Simulation summary

When the (010) surface of orthorhombic CoSe2 [Pnnm] (ending in Se over Co) is calculated with DFT-r2SCAN, the tensile surface stress averaged over directions is 2.1 N/m.

When Li on Be's site in SrBe3O4 [P-62c] (site 4f at 1/3 2/3 0.57, in the growth that favours it most) is calculated with r²SCAN with HSE06 band edges (remark: further charges may be stable), the formation energy with Fermi level at valence band top (charge +1) is 1.63 eV, the formation energy with Fermi level at valence band top (charge 0) is 1.60 eV and the formation energy with Fermi level at valence band top (charge -1) is 3.15 eV.

We ran r²SCAN with HSE06 band edges on a vacancy on the silver sublattice in BaAg2O2 [I41/amd] and found that its emission width at 300 K (electron capture at charge 0) is 0.39 eV.

When a dilute Ag dopant in Ti3ZnN [Pm-3m] is calculated with DFT-r2SCAN (remark: it replaces Zn; with a chemical potential of -0.54 eV for the replaced atom), the heat of solution from its element is 0.00 eV.

We ran DFT-r2SCAN on the (10-11) surface of C14 TaCo2 [P63/mmc] (a half-occupied layer of Co termination above 2 Co) and found that its outer atoms move out from slab middle (Co) is -0.38 Å.

We ran DFT-HSE06 on the (100) surface of K2AlF5 [P4/mmm] (a half-occupied layer of K termination above 2 F, from the bulk band edges) and found that its electron affinity is -1.49 eV.

We ran DFT-HSE06 on selenium-site fluorine in Cu2CdSnSe3S [Cm] (site 4b at 0.14 0.25 0.77) and found that its transition level above valence band (+1/0) is 0.74 eV and its transition level below conduction band (+1/0) is 0.00 eV.

We ran r²SCAN with HSE06 band edges on zinc-site lithium in Cu2ZnSiSe2S2 [C2] and found that its transition level above valence band (0/-1) is 0.11 eV and its transition level below conduction band (0/-1) is 1.95 eV.

We ran r²SCAN with HSE06 band edges on a vacancy on the nitrogen sublattice in MgZn2N2 [P-3m1] (in equilibrium with the phases into which the crystal would decompose) (remark: further charges may be stable) and found that its formation energy with Fermi level at valence band top (charge +1) is -0.21 eV and its formation energy with Fermi level at valence band top (charge 0) is 1.24 eV.

We ran r²SCAN+rVV10 on ScPu2Br6 [C2/m] and found that its formation energy is -1.77 eV/atom.

We ran DFT-r2SCAN on a randomly mixed alloy of Sc0.75Mo0.25N [Fm-3m] and found that its mixing energy is -99.0 meV/atom, its interaction parameter is -1.056 eV per shared site, its net spin moment is 0.00 μB/atom, its density is 5.45 g/cm³ and its volume above Vegard's law is -1.7 %.

We ran r²SCAN+rVV10 with HSE06 band edges on Br on Se's site in Ba3P2Se8 [P21/c] (site 4e at 0.12 0.55 0.15) and found that its zero phonon line (hole capture at charge 0) is 1.08 eV, its relaxation energy (hole capture at charge 0) is 0.71 eV, its mean phonon energy (hole capture at charge 0) is 15 meV, its lower bound on the Huang Rhys factor (hole capture at charge 0) is 48.2 and its classical barrier to nonradiative capture (hole capture at charge 0) is 0.05 eV.